Relaxed structures from a DFT study of CH3CNHCH2 adsorbed on Co/Si-terminated CoSi2(110)

They can include metastable forms and reference structures, such as a clean host or a free molecule. Learned potentials proposed many of the starting structures, and made any amorphous part.

A slab (C3Co30H6NSi60), relaxed in rev-vdW-DF2 with the first 54 atoms held:
100
Lattice="11.3475 0 0 -3.7825 10.6985 0 0 0 25" pbc="T T F"
Co 0 0 6
Si 6.935 0.446 6
Si 9.456 1.337 6
Co 5.043 1.783 6
Si 0.63 2.229 6
Si 3.152 3.12 6
Co -1.261 3.566 6
Si 5.674 4.012 6
Si 8.195 4.904 6
Co 3.783 5.349 6
Si -0.63 5.795 6
Si 1.891 6.687 6
Co -2.522 7.132 6
Si 4.413 7.578 6
Si 6.935 8.47 6
Co 2.522 8.915 6
Si -1.891 9.361 6
Si 0.63 10.253 6
Si 1.261 0.446 7.891
Co 8.195 0.892 7.891
Si 3.783 1.337 7.891
Si 6.304 2.229 7.891
Co 1.891 2.675 7.891
Si 8.826 3.12 7.891
Si 0 4.012 7.891
Co 6.935 4.458 7.891
Si 2.522 4.904 7.891
Si 5.043 5.795 7.891
Co 0.63 6.241 7.891
Si 7.565 6.687 7.891
Si -1.261 7.578 7.891
Co 5.674 8.024 7.891
Si 1.261 8.47 7.891
Si 3.782 9.361 7.891
Co -0.63 9.807 7.891
Si 6.304 10.253 7.891
Co 0 0 9.783
Si 6.935 0.446 9.783
Si 9.456 1.337 9.783
Co 5.043 1.783 9.783
Si 0.63 2.229 9.783
Si 3.152 3.12 9.783
Co -1.261 3.566 9.783
Si 5.674 4.012 9.783
Si 8.195 4.904 9.783
Co 3.783 5.349 9.783
Si -0.63 5.795 9.783
Si 1.891 6.687 9.783
Co -2.522 7.132 9.783
Si 4.413 7.578 9.783
Si 6.935 8.47 9.783
Co 2.522 8.915 9.783
Si -1.891 9.361 9.783
Si 0.63 10.253 9.783
Co 8.179 0.894 11.602
Co 1.887 2.661 11.621
Co 6.93 4.451 11.621
Si 7.545 6.677 11.647
Co 5.682 8.041 11.627
Si 3.78 1.362 11.691
Si 6.296 2.227 11.69
Si 8.833 3.124 11.685
Si -0.007 3.991 11.696
Si 2.544 4.885 11.704
Si 5.039 5.805 11.693
Co 0.641 6.224 11.661
Si -1.261 7.565 11.693
Si 1.266 8.453 11.678
Si 3.786 9.365 11.694
Si 6.31 10.273 11.717
Si 1.208 0.447 11.772
Co -0.658 9.808 11.75
Si 0.795 10.304 13.39
Si 9.332 1.352 13.521
Si 5.728 4.041 13.541
Si 8.186 4.853 13.55
Si -0.692 5.778 13.507
Si 1.933 6.699 13.501
Co 8.757 7.089 13.49
Si 6.982 0.487 13.588
Co 5.054 1.82 13.557
Si 0.694 2.266 13.575
Si 3.106 3.101 13.573
Co 10.091 3.528 13.565
Co 3.808 5.336 13.569
Si 4.477 7.574 13.569
Si 6.91 8.476 13.567
Co 2.564 8.914 13.553
Si -1.975 9.337 13.598
Co 11.238 0.071 13.707
C -1.497 9.699 15.456
H -0.818 10.571 15.509
C 7.555 10.525 15.588
H -0.994 8.841 15.928
N -2.721 10.015 16.172
H 5.512 10.361 16.224
C 10.225 0.158 16.54
H 10.026 1.241 16.505
H -2.725 9.866 17.186
H 6.668 10.572 17.584

A slab (C3Co30H6NSi60), relaxed in rev-vdW-DF2 with the first 54 atoms held:
100
Lattice="11.3475 0 0 -3.7825 10.6985 0 0 0 25" pbc="T T F"
Co 0 0 6
Si 6.935 0.446 6
Si 9.456 1.337 6
Co 5.043 1.783 6
Si 0.63 2.229 6
Si 3.152 3.12 6
Co -1.261 3.566 6
Si 5.674 4.012 6
Si 8.195 4.904 6
Co 3.783 5.349 6
Si -0.63 5.795 6
Si 1.891 6.687 6
Co -2.522 7.132 6
Si 4.413 7.578 6
Si 6.935 8.47 6
Co 2.522 8.915 6
Si -1.891 9.361 6
Si 0.63 10.253 6
Si 1.261 0.446 7.891
Co 8.195 0.892 7.891
Si 3.783 1.337 7.891
Si 6.304 2.229 7.891
Co 1.891 2.675 7.891
Si 8.826 3.12 7.891
Si 0 4.012 7.891
Co 6.935 4.458 7.891
Si 2.522 4.904 7.891
Si 5.043 5.795 7.891
Co 0.63 6.241 7.891
Si 7.565 6.687 7.891
Si -1.261 7.578 7.891
Co 5.674 8.024 7.891
Si 1.261 8.47 7.891
Si 3.782 9.361 7.891
Co -0.63 9.807 7.891
Si 6.304 10.253 7.891
Co 0 0 9.783
Si 6.935 0.446 9.783
Si 9.456 1.337 9.783
Co 5.043 1.783 9.783
Si 0.63 2.229 9.783
Si 3.152 3.12 9.783
Co -1.261 3.566 9.783
Si 5.674 4.012 9.783
Si 8.195 4.904 9.783
Co 3.783 5.349 9.783
Si -0.63 5.795 9.783
Si 1.891 6.687 9.783
Co -2.522 7.132 9.783
Si 4.413 7.578 9.783
Si 6.935 8.47 9.783
Co 2.522 8.915 9.783
Si -1.891 9.361 9.783
Si 0.63 10.253 9.783
Co 1.858 2.674 11.593
Co 6.939 4.462 11.588
Co 0.631 6.218 11.618
Co 5.681 7.991 11.643
Si 1.243 8.416 11.616
Si 1.243 0.456 11.692
Co 8.152 0.902 11.739
Si 3.777 1.396 11.726
Si 8.819 3.153 11.684
Si -0.028 4.003 11.702
Si 2.53 4.895 11.682
Si 5.032 5.761 11.697
Si 7.591 6.673 11.7
Si -1.256 7.569 11.685
Si 3.813 9.333 11.65
Si 6.288 10.23 11.664
Si 6.238 2.267 11.78
Co -0.586 9.845 11.77
Si 9.562 1.401 13.43
Co 2.49 8.847 13.431
Si 6.857 0.383 13.51
Si -0.56 5.835 13.539
Si 4.366 7.507 13.515
Si 6.917 8.444 13.531
Si -1.988 9.298 13.454
Co 7.532 10.68 13.54
Si 0.621 2.254 13.57
Si 2.88 3.153 13.566
Co 10.067 3.613 13.564
Si 5.825 4.147 13.583
Si 8.123 4.868 13.591
Co 3.799 5.237 13.587
Si 1.919 6.616 13.556
Co -2.502 7.09 13.571
Si 0.71 10.295 13.614
Co 4.861 2.053 13.717
C 4.281 0.72 15.119
C 6.829 0.949 15.366
N 5.436 1.417 15.545
H 7.487 1.812 15.54
H 2.173 0.592 15.584
H 7.079 0.141 16.076
C 3.129 0.799 16.081
H 5.285 1.996 16.378
H 3.056 1.798 16.549
H 3.263 0.049 16.881

A slab (C3Co30H6NSi60), relaxed in rev-vdW-DF2 with the first 54 atoms held:
100
Lattice="11.3475 0 0 -3.7825 10.6985 0 0 0 25" pbc="T T F"
Co 0 0 6
Si 6.935 0.446 6
Si 9.456 1.337 6
Co 5.043 1.783 6
Si 0.63 2.229 6
Si 3.152 3.12 6
Co -1.261 3.566 6
Si 5.674 4.012 6
Si 8.195 4.904 6
Co 3.783 5.349 6
Si -0.63 5.795 6
Si 1.891 6.687 6
Co -2.522 7.132 6
Si 4.413 7.578 6
Si 6.935 8.47 6
Co 2.522 8.915 6
Si -1.891 9.361 6
Si 0.63 10.253 6
Si 1.261 0.446 7.891
Co 8.195 0.892 7.891
Si 3.783 1.337 7.891
Si 6.304 2.229 7.891
Co 1.891 2.675 7.891
Si 8.826 3.12 7.891
Si 0 4.012 7.891
Co 6.935 4.458 7.891
Si 2.522 4.904 7.891
Si 5.043 5.795 7.891
Co 0.63 6.241 7.891
Si 7.565 6.687 7.891
Si -1.261 7.578 7.891
Co 5.674 8.024 7.891
Si 1.261 8.47 7.891
Si 3.782 9.361 7.891
Co -0.63 9.807 7.891
Si 6.304 10.253 7.891
Co 0 0 9.783
Si 6.935 0.446 9.783
Si 9.456 1.337 9.783
Co 5.043 1.783 9.783
Si 0.63 2.229 9.783
Si 3.152 3.12 9.783
Co -1.261 3.566 9.783
Si 5.674 4.012 9.783
Si 8.195 4.904 9.783
Co 3.783 5.349 9.783
Si -0.63 5.795 9.783
Si 1.891 6.687 9.783
Co -2.522 7.132 9.783
Si 4.413 7.578 9.783
Si 6.935 8.47 9.783
Co 2.522 8.915 9.783
Si -1.891 9.361 9.783
Si 0.63 10.253 9.783
Co 8.181 0.899 11.622
Co 6.912 4.457 11.605
Co 0.612 6.25 11.616
Co 5.705 8.009 11.613
Si 1.258 0.459 11.693
Si 3.774 1.346 11.677
Si 6.294 2.235 11.688
Co 1.89 2.696 11.661
Si 8.822 3.128 11.682
Si -0.024 4.024 11.699
Si 2.521 4.935 11.707
Si 5.027 5.801 11.709
Si 7.592 6.674 11.725
Si 1.291 8.444 11.693
Si 3.807 9.348 11.683
Si 6.283 10.244 11.65
Si -1.303 7.545 11.773
Co -0.645 9.783 11.754
Si 0.814 10.296 13.391
Si 9.422 1.371 13.539
Co 5.059 1.802 13.547
Si 0.565 2.213 13.511
Si 3.19 3.15 13.51
Si 8.084 4.807 13.531
Co 7.491 10.692 13.485
Si 6.992 0.449 13.569
Co 10.052 3.606 13.564
Si 5.684 4.05 13.566
Co 3.773 5.406 13.58
Si -0.551 5.815 13.582
Si 1.818 6.665 13.575
Si 4.55 7.611 13.592
Si 6.921 8.443 13.581
Co 2.596 8.874 13.553
Si -1.971 9.326 13.601
Co 8.795 6.999 13.714
H -0.293 9.066 15.504
C -1.365 9.337 15.457
C 8.697 7.266 15.592
H -1.492 10.323 15.929
H 6.983 6.138 16.216
N -2.133 8.336 16.175
H 8.529 5.349 16.518
C 8.017 6.324 16.542
H -2.243 8.459 17.187
H 8.008 6.694 17.583

A slab (C3Co30H6NSi60), relaxed in rev-vdW-DF2 with the first 54 atoms held:
100
Lattice="11.3475 0 0 -3.7825 10.6985 0 0 0 25" pbc="T T F"
Co 0 0 6
Si 6.935 0.446 6
Si 9.456 1.337 6
Co 5.043 1.783 6
Si 0.63 2.229 6
Si 3.152 3.12 6
Co -1.261 3.566 6
Si 5.674 4.012 6
Si 8.195 4.904 6
Co 3.783 5.349 6
Si -0.63 5.795 6
Si 1.891 6.687 6
Co -2.522 7.132 6
Si 4.413 7.578 6
Si 6.935 8.47 6
Co 2.522 8.915 6
Si -1.891 9.361 6
Si 0.63 10.253 6
Si 1.261 0.446 7.891
Co 8.195 0.892 7.891
Si 3.783 1.337 7.891
Si 6.304 2.229 7.891
Co 1.891 2.675 7.891
Si 8.826 3.12 7.891
Si 0 4.012 7.891
Co 6.935 4.458 7.891
Si 2.522 4.904 7.891
Si 5.043 5.795 7.891
Co 0.63 6.241 7.891
Si 7.565 6.687 7.891
Si -1.261 7.578 7.891
Co 5.674 8.024 7.891
Si 1.261 8.47 7.891
Si 3.782 9.361 7.891
Co -0.63 9.807 7.891
Si 6.304 10.253 7.891
Co 0 0 9.783
Si 6.935 0.446 9.783
Si 9.456 1.337 9.783
Co 5.043 1.783 9.783
Si 0.63 2.229 9.783
Si 3.152 3.12 9.783
Co -1.261 3.566 9.783
Si 5.674 4.012 9.783
Si 8.195 4.904 9.783
Co 3.783 5.349 9.783
Si -0.63 5.795 9.783
Si 1.891 6.687 9.783
Co -2.522 7.132 9.783
Si 4.413 7.578 9.783
Si 6.935 8.47 9.783
Co 2.522 8.915 9.783
Si -1.891 9.361 9.783
Si 0.63 10.253 9.783
Co 1.883 2.683 11.611
Co 0.629 6.246 11.618
Co -0.623 9.805 11.629
Si 1.286 0.452 11.652
Co 8.188 0.869 11.721
Si 3.779 1.337 11.678
Si 6.296 2.242 11.672
Si 8.838 3.122 11.692
Si -0.009 4.023 11.692
Co 6.947 4.458 11.654
Si 2.509 4.91 11.666
Si 5.047 5.787 11.691
Si 7.569 6.703 11.717
Si -1.26 7.587 11.687
Co 5.675 8.019 11.659
Si 1.274 8.469 11.716
Si 3.764 9.338 11.72
Si 6.329 10.236 11.716
Co 0.098 0.078 13.515
Si 6.865 0.422 13.522
Si 9.569 1.392 13.458
Co 5.025 1.772 13.529
Si 3.126 3.099 13.53
Si 5.623 3.996 13.506
Si 8.231 4.932 13.498
Co 3.735 5.309 13.512
Co -2.481 7.155 13.546
Si 4.377 7.513 13.509
Si 0.69 2.292 13.564
Co -1.24 3.607 13.573
Si -0.576 5.841 13.559
Si 1.847 6.662 13.571
Si 6.941 8.536 13.586
Co 2.47 8.879 13.619
Si -1.853 9.383 13.591
Si 0.57 10.257 13.567
C 5.474 8.264 14.922
C 3.579 9.923 15.182
H 2.842 9.06 15.381
N 4.91 9.499 15.415
H 6.305 6.4 15.682
H 5.571 10.242 15.659
H 3.271 10.667 15.936
C 5.859 7.329 16.068
H 4.971 7.067 16.668
H 6.596 7.81 16.734

A slab (C3Co30H6NSi60), relaxed in rev-vdW-DF2 with the first 54 atoms held:
100
Lattice="11.3475 0 0 -3.7825 10.6985 0 0 0 25" pbc="T T F"
Co 0 0 6
Si 6.935 0.446 6
Si 9.456 1.337 6
Co 5.043 1.783 6
Si 0.63 2.229 6
Si 3.152 3.12 6
Co -1.261 3.566 6
Si 5.674 4.012 6
Si 8.195 4.904 6
Co 3.783 5.349 6
Si -0.63 5.795 6
Si 1.891 6.687 6
Co -2.522 7.132 6
Si 4.413 7.578 6
Si 6.935 8.47 6
Co 2.522 8.915 6
Si -1.891 9.361 6
Si 0.63 10.253 6
Si 1.261 0.446 7.891
Co 8.195 0.892 7.891
Si 3.783 1.337 7.891
Si 6.304 2.229 7.891
Co 1.891 2.675 7.891
Si 8.826 3.12 7.891
Si 0 4.012 7.891
Co 6.935 4.458 7.891
Si 2.522 4.904 7.891
Si 5.043 5.795 7.891
Co 0.63 6.241 7.891
Si 7.565 6.687 7.891
Si -1.261 7.578 7.891
Co 5.674 8.024 7.891
Si 1.261 8.47 7.891
Si 3.782 9.361 7.891
Co -0.63 9.807 7.891
Si 6.304 10.253 7.891
Co 0 0 9.783
Si 6.935 0.446 9.783
Si 9.456 1.337 9.783
Co 5.043 1.783 9.783
Si 0.63 2.229 9.783
Si 3.152 3.12 9.783
Co -1.261 3.566 9.783
Si 5.674 4.012 9.783
Si 8.195 4.904 9.783
Co 3.783 5.349 9.783
Si -0.63 5.795 9.783
Si 1.891 6.687 9.783
Co -2.522 7.132 9.783
Si 4.413 7.578 9.783
Si 6.935 8.47 9.783
Co 2.522 8.915 9.783
Si -1.891 9.361 9.783
Si 0.63 10.253 9.783
Co 6.916 4.461 11.615
Co 5.666 8.022 11.629
Co -0.62 9.805 11.602
Si 1.26 0.425 11.702
Co 8.209 0.905 11.684
Si 3.798 1.32 11.696
Si 6.291 2.231 11.697
Co 1.88 2.672 11.724
Si 8.812 3.124 11.693
Si -0.024 4.042 11.672
Si 2.527 4.914 11.684
Si 5.027 5.801 11.699
Co 0.631 6.249 11.659
Si 7.564 6.699 11.679
Si -1.277 7.58 11.691
Si 1.271 8.481 11.703
Si 3.77 9.36 11.695
Si 6.33 10.234 11.684
Si 6.918 0.423 13.509
Si 0.529 2.232 13.463
Si 3.243 3.164 13.465
Si 5.698 4.025 13.541
Si 8.134 4.948 13.508
Si -0.671 5.761 13.51
Si 1.896 6.68 13.517
Si -1.813 9.339 13.527
Si 9.414 1.218 13.622
Co 5.049 1.769 13.574
Co 9.999 3.578 13.595
Co 3.787 5.372 13.573
Co 8.803 7.145 13.558
Si 4.442 7.618 13.553
Si 6.881 8.445 13.553
Co 2.51 8.917 13.579
Si 0.563 10.227 13.579
Co -3.762 10.642 13.58
C 9.615 2.356 15.219
H 0.449 0.302 15.305
C 0.553 1.463 15.264
H 7.523 2.789 15.61
H 1.501 1.636 15.793
N -0.575 2.059 15.933
C 8.477 2.719 16.145
H 8.671 3.691 16.629
H 10.648 1.821 16.921
H 8.365 1.956 16.938
